First-principles data

We ran PBEsol+U on the (10-10) surface of Rb2PuCl6 (P-3m1) (12.5 Å film) and found that its net moment is 0.44 μB/atom.
We ran PBEsol+DMFT on CuPd3Pt2 (P4/mmm, No. 123) and found that its largest lasting moment of a d shell in the paramagnet is 0.107 μB, its largest instantaneous moment of a d shell is 0.776 μB and its mass enhancement of the quasiparticles is 1.059.